{"compound": "ordered Ge₀.₇₅Si₀.₂₅", "space_group": "P3m1, no. 156", "system": "+2.25% shear strain between [0001] and [11-20]", "method": "PET-OMat-S (machine-learned potential)", "lowest q = 0 optical phonon frequency ν_opt (minus sign if imaginary) [1/cm]": 63.25}
{"compound": "t-selenium", "system": "-0.75% uniaxial strain along [11-20]", "method": "r2SCAN+rVV10", "remark": "doubtful: it relaxed to a cell whose proportions differ from the given one's by over 8%", "lowest q = 0 optical phonon frequency ν_opt (minus sign if imaginary) [1/cm]": 109.4}
{"compound": "NiAs-type CuSn", "space_group": "P6₃/mmc, no. 194", "system": "-3% uniaxial strain along [0001]", "method": "LDA", "lowest q = 0 optical phonon frequency ν_opt (minus sign if imaginary) [1/cm]": 131.8}
{"compound": "ordered Hg₀.₅Zn₀.₅O", "space_group": "P3m1, no. 156", "method": "MACE-MPA-0 (machine-learned potential)", "lowest q = 0 optical phonon frequency ν_opt (minus sign if imaginary) [1/cm]": 34.64}
{"compound": "ordered InTe₀.₂₅Se₀.₂₅S₀.₅", "space_group": "P3m1, no. 156", "method": "PBE+D3(BJ)", "lowest q = 0 optical phonon frequency ν_opt (minus sign if imaginary) [1/cm]": 19.32}
{"compound": "TaAlPb₂O₆", "space_group": "Fm3̄m, no. 225", "system": "on the lattice of Ba2AlTaO6", "method": "MACE-MPA-0 (machine-learned potential)", "lowest q = 0 optical phonon frequency ν_opt (minus sign if imaginary) [1/cm]": -52.04}
{"compound": "Ru₂SbS", "space_group": "Pmm2, no. 25", "method": "SevenNet-0 (machine-learned potential)", "remark": "doubtful: it relaxed to a cell whose proportions differ from the given one's by over 8%", "lowest q = 0 optical phonon frequency ν_opt (minus sign if imaginary) [1/cm]": -103.9}
{"compound": "MgGa2As2", "space_group": "R-3m", "method": "PBE", "lowest q = 0 optical phonon frequency ν_opt (minus sign if imaginary) [1/cm]": 68.01}
{"compound": "Al₂NP", "space_group": "P3m1, no. 156", "method": "PET-OMat-S (machine-learned potential)", "lowest q = 0 optical phonon frequency ν_opt (minus sign if imaginary) [1/cm]": 150.7}
{"compound": "ordered Hf₀.₅Zr₀.₅C", "space_group": "P4/mmm, no. 123", "system": "-4.5% uniaxial strain along [100], other dimensions held", "method": "PBE", "lowest q = 0 optical phonon frequency ν_opt (minus sign if imaginary) [1/cm]": 184.8}
{"compound": "CuAu-I ordered In₀.₅Ga₀.₅As", "space_group": "P4̄m2, no. 115", "system": "-0.8% biaxial strain in the (001) plane", "method": "CHGNet 0.3.0 (machine-learned potential)", "lowest q = 0 optical phonon frequency ν_opt (minus sign if imaginary) [1/cm]": 53.01}
{"compound": "AlInO₃", "space_group": "C2/m, no. 12", "method": "MACE-MPA-0 (machine-learned potential)", "lowest q = 0 optical phonon frequency ν_opt (minus sign if imaginary) [1/cm]": -29.98}
{"compound": "P₂TaOsO₈", "space_group": "I4̄, no. 82", "method": "SevenNet-0 (machine-learned potential)", "lowest q = 0 optical phonon frequency ν_opt (minus sign if imaginary) [1/cm]": -59.03}
{"compound": "CaF2-type cobalt disilicide", "system": "-0.5% uniaxial strain along [111]", "method": "PET-OMAD-S (machine-learned potential)", "lowest q = 0 optical phonon frequency ν_opt (minus sign if imaginary) [1/cm]": 331.2}
{"compound": "TlAgLu₂", "space_group": "Fm3̄m, no. 225", "system": "at 4.5 GPa", "method": "PET-MAD-S 1.6 (machine-learned potential)", "lowest q = 0 optical phonon frequency ν_opt (minus sign if imaginary) [1/cm]": 80.78}
{"compound": "AlIn₂Sb₃", "space_group": "I4̄m2, no. 119", "system": "+0.5% biaxial strain in the (001) plane", "method": "r2SCAN", "lowest q = 0 optical phonon frequency ν_opt (minus sign if imaginary) [1/cm]": 42.24}
{"compound": "GaTiSb", "space_group": "Fdd2, no. 43", "method": "MACE-MPA-0 (machine-learned potential)", "lowest q = 0 optical phonon frequency ν_opt (minus sign if imaginary) [1/cm]": 66.71}
{"compound": "InGa3Se3S", "space_group": "P3m1", "system": "+1% biaxial strain in the (0001) plane", "method": "PET-OMat-S+D3(BJ) (machine-learned potential)", "lowest q = 0 optical phonon frequency ν_opt (minus sign if imaginary) [1/cm]": 19.83}
{"compound": "ScAlO₃ (scandium aluminate)", "space_group": "R3m, no. 160", "method": "MACE-MPA-0 (machine-learned potential)", "lowest q = 0 optical phonon frequency ν_opt (minus sign if imaginary) [1/cm]": -67.65}
{"compound": "WTi", "space_group": "Cmmm, no. 65", "system": "+2.4% shear strain between [010] and [100]", "method": "EAM (force field)", "lowest q = 0 optical phonon frequency ν_opt (minus sign if imaginary) [1/cm]": 99.34}
{"compound": "MnCoSe", "space_group": "F-43m", "method": "LDA", "lowest q = 0 optical phonon frequency ν_opt (minus sign if imaginary) [1/cm]": 197.7}
{"compound": "GeWO5", "space_group": "Pm", "method": "MACE-MPA-0 (machine-learned potential)", "lowest q = 0 optical phonon frequency ν_opt (minus sign if imaginary) [1/cm]": 77.88}
{"compound": "BiNbO₄ (bismuth niobate)", "space_group": "Cmmm, no. 65", "method": "MACE-MPA-0 (machine-learned potential)", "lowest q = 0 optical phonon frequency ν_opt (minus sign if imaginary) [1/cm]": -175.1}
{"compound": "HfSTe", "system": "sheet", "method": "WC", "lowest q = 0 optical phonon frequency ν_opt (minus sign if imaginary) [1/cm]": 93.82}